Simulation summary

Cs2NiAuF6 (#225) by PBEsol (remark: doubtful) → density of states within about 0.2 eV of the Fermi level 0.292 states/eV per atom, spin polarisation near the Fermi level 8.95 %
PtNiSi2 (Pmn21), +3% uniaxial strain along [010] by PBE → density of states within about 0.2 eV of the Fermi level 0.282 states/eV per atom, energy relative to the unstrained cell 6.440 meV/atom, uniaxial stress, positive in tension 4.713 GPa
Sr2TiNbO6 (#123) by rVV10 → density of states within about 0.2 eV of the Fermi level 0.205 states/eV per atom
MgAl (Pm-3m) by SCAN → density of states within about 0.2 eV of the Fermi level 0.360 states/eV per atom, energy relative to the CuPt type structure 48.08 meV/atom
HfWO4 (P4/mmm) by PBEsol → density of states within about 0.2 eV of the Fermi level 0.693 states/eV per atom
Sr2Ti2As2OF2 (I4/mmm) by LDA+SOC → density of states within about 0.2 eV of the Fermi level 0.433 states/eV per atom
Si3C2 (Imm2) by PBE → density of states within about 0.2 eV of the Fermi level 0.138 states/eV per atom
MgCu (#99) by PBEsol (remark: doubtful) → density of states within about 0.2 eV of the Fermi level 0.329 states/eV per atom
ordered Nb0.25Ta0.75Si (#47), under an applied pressure of 5 GPa by r²SCAN → density of states within about 0.2 eV of the Fermi level 0.368 states/eV per atom
cubic perovskite BaMoO3 (Pm-3m), +3% biaxial strain in the (110) plane by PBE+SOC → density of states within about 0.2 eV of the Fermi level 0.401 states/eV per atom
AuCdSn2 (#164) by r²SCAN → density of states within about 0.2 eV of the Fermi level 0.348 states/eV per atom
Au2AgIn (Pmm2) by PBE → density of states within about 0.2 eV of the Fermi level 0.265 states/eV per atom, mean Fermi velocity 11.29 10⁵ m/s